First-principles data

Crystal  Space group  Method  Result  lab value
V6WAl  Pm-3, cubic  r2SCAN meta-GGA  L* value 82; a* 2; CIE b* 4; chroma (C*_ab) 4  -
NaPuF4  P4/mmm, tetragonal  r2SCAN meta-GGA  magnetization M 0.0 μB per atom  -
La2Pd4AuGa3  P-4m2  r2SCAN meta-GGA  imaginary dielectric function ε_2 (interband only) at 0.5 eV 114; imaginary dielectric function ε_2 (interband only) at 0.75 eV 52; imaginary dielectric function ε_2 (interband only) at 1 eV 33; imaginary dielectric function ε_2 (interband only) at 1.25 eV 22; imaginary dielectric function ε_2 (interband only) at 1.5 eV 15; imaginary dielectric function ε_2 (interband only) at 2 eV 11  -
Rb3Pa2S5Br2  I4/mmm, tetragonal  r2SCAN+rVV10  heat of formation -1.8 eV/atom  -
Mn2TaSi  Fm-3m, cubic  r2SCAN meta-GGA  N(E_F) including spin-orbit coupling 0.66 per eV per atom; cohesive energy including spin-orbit coupling 4.92 eV/atom  -
BaCu2F8  I422, tetragonal  HSE06 hybrid DFT  computed E_g 4.1 eV  -
ordered Ba0.25Sr0.75Zn  P4/mmm, tetragonal  r2SCAN meta-GGA  distance between the nearest strontium and zinc atoms 3.37 Å; distance between the nearest barium and zinc atoms 3.45 Å  -
BaSO4  I41/amd, tetragonal  r2SCAN meta-GGA  heat of formation -2.4 eV/atom  BaSO4 (barite, Pnma): formation enthalpy -1473 kJ/mol, or -2.544 eV/atom (298 K)
C10H21Br2N3  P21, monoclinic  r2SCAN+rVV10  electron mass parallel to the b-axis 3.3 mₑ; electron effective mass along the a axis 3.9 mₑ  -
LuCrO4Cl  C2/m, monoclinic  r2SCAN shifted to the HSE06 gap  computed onset energy in excess of the band gap E_g 0.54 eV; threshold energy for direct absorption of 10 per micrometer 3.40 eV; absorption coefficient at 589 nm from direct transitions 0.00 per μm; maximum theoretical PV efficiency for a 0.5-micrometer-thick absorber (direct absorption only) 5.2 %  -
LiSc2Br6  C2/c, monoclinic  r2SCAN+rVV10  E(VB) − E(VB−1) in the spin channel of the valence-band maximum 2.87 eV  -
Hf3Pd7  C2/m, monoclinic  r2SCAN meta-GGA  L* value 75; a* 0.00; CIE b* -2; chroma (C*_ab) 2  -